## KCN (Pmmn)
r2SCAN results
total magnetic moment per atom: 0.00 μB per atom